Q: What does DFT (PBE) give for CsRbSnI6 (space group F-43m)?
A: The formation energy is -1.08 eV/atom.

Task: estimate the MACE-MPA-0 (machine-learned potential) result for TiTaCo6 (space group P4/mmm).
Answer: formation energy -0.25 eV/atom

Q: What does RPBE give for ReNiSb (space group F-43m)?
A: The formation energy is 0.79 eV/atom.

Task: estimate the BLYP result for Cd2CrGe2 (space group Imm2).
Answer: formation energy 0.29 eV/atom